{"compound": "LaCuBr4", "space_group": "I41/amd", "system": "spin-restricted", "method": "r2SCAN+rVV10", "calculated band-gap energy [eV]": 2.15}
{"compound": "ZrIrSn", "space_group": "P-62c", "method": "r2SCAN meta-GGA", "mass density [g/cm3]": 11.59, "E_coh per atom [eV/atom]": 6.19, "density of states at the Fermi energy [per eV per atom]": 0.423}
{"compound": "NaRhGeO4", "space_group": "P4122", "method": "r2SCAN meta-GGA", "ΔE_f [eV/atom]": -1.58}
{"compound": "BaRh4P12", "space_group": "Im-3", "method": "DFT (PBE)", "ΔE_f [eV/atom]": -0.66}